Calculated properties

The recoil ejection of Si from the surface of a-SiO2 with 1.4 free OH/nm² (1.45 nm² slab at 0 K, Si launched at 23.43 eV along the outward normal from 1.27 Å below the top atom, 4 bonds to substrate O, single run) was studied in r²SCAN molecular dynamics (remark: a learned potential made the glass), where its out-of-plane kinetic energy of the silicon atom at 4.35 fs equals 20.35 eV, its out-of-plane kinetic energy of the silicon atom at 9.1 fs equals 17.24 eV, its out-of-plane kinetic energy of the silicon atom at 13.36 fs equals 14.35 eV, its out-of-plane kinetic energy of the silicon atom at 19.13 fs equals 10.66 eV, its out-of-plane kinetic energy of the silicon atom at 25.94 fs equals 7.09 eV and its out-of-plane kinetic energy of the silicon atom at 32.88 fs equals 4.60 eV.